At the DFT-PBE level, Li2CeAs2 in No. 164 shows a mean atomic volume of 21.7 Å³ per atom.
At the r2SCAN+U level, CrV4O6 in No. 1 shows a net spin moment of 0.00 Bohr magnetons per atom.
According to DFT-PBE, Zr3Ni3Bi4 in No. 220 (ISPIN = 1) has a theoretical direct gap Eg^dir of 0.67 eV.
At the HSEsol level, K2SnTe5 in No. 140 shows a theoretical band gap of 1.05 eV.
According to DFT-PBE, Sr(OH)2 in No. 62 has a theoretical band gap of 4.05 eV.
At the r2SCAN+U+rVV10 level, FeOCl in No. 129 shows a theoretical direct gap Eg^dir of 2.23 eV.
According to r2SCAN+rVV10, Cs2AgCrCl6 in Fm-3m has an E_form of -1.79 eV/atom.
At the DFT (r2SCAN) level, Sr8Ca2O9 in No. 166 shows an E_form of -2.81 eV/atom.